{"compound": "wurtzite GaN", "space_group": "P63mc", "system": "Sc on Ga's site next to interstitial N, charge +1, spin 1, about Cs symmetry, nucleus: N with 1 N at 1.26 Å, 1 Ga at 1.93 Å and 1 Sc at 2.12 Å, part of the defect and with the most spin", "method": "PBEsol on HSE06 geometries", "isotropic ¹⁴N hyperfine coupling a [MHz]": 6.36, "axial ¹⁴N hyperfine coupling b (A∥ = a + 2b) [MHz]": -10.4, "quadrupole coupling eQVzz/h of ¹⁴N [MHz]": -0.54, "net spin on the atom (in its Voronoi cell) [electrons]": 0.780}
{"compound": "2H-AlN", "system": "defect pair of a Hf-on-Al substitution and a N vacancy defect, charge 0, spin 1, about Cs symmetry, nucleus: N with 4 Al at 1.90 to 1.93 Å and 1 Hf at 2.90 Å, 2.9 Å from the atom with the most spin", "method": "HSE06 hybrid DFT", "isotropic ¹⁴N hyperfine coupling a [MHz]": 10.8, "axial ¹⁴N hyperfine coupling b (A∥ = a + 2b) [MHz]": 1.10, "quadrupole coupling eQVzz/h of ¹⁴N [MHz]": 0.59, "field-gradient asymmetry η": 0.06, "net spin on the atom (in its Voronoi cell) [electrons]": 0.061, "net s spin on the atom (in its PAW sphere) [electrons]": 0.007}
{"compound": "h-BN", "space_group": "P63/mmc, hexagonal", "system": "defect pair of antisite N on the B sublattice and a B vacancy defect, at the measured lattice, charge +1, spin 1, about C2v symmetry, nucleus: N with 3 B at 1.42 to 1.44 Å, 2.91 Å from the atom with the most spin, mean of 2 alike", "method": "DD-PBE0 on HSE06 geometries", "isotropic ¹⁴N hyperfine coupling a [MHz]": 0.44, "axial ¹⁴N hyperfine coupling b (A∥ = a + 2b) [MHz]": 0.68, "quadrupole coupling eQVzz/h of ¹⁴N [MHz]": -0.12, "net spin on the atom (in its Voronoi cell) [electrons]": 0.025}